Calculated properties

* Pb_1 on Ag(111): r2SCAN+rVV10 distance to the nearest Ag atom (at the easiest hop's saddle) 2.77 Å, height above the clean surface's outermost atom (at the easiest hop's saddle) 2.23 Å, Bader charge (at the easiest hop's saddle) 0.35 e, magnitude of its Hirshfeld spin moment (at the easiest hop's saddle) 0.00 μB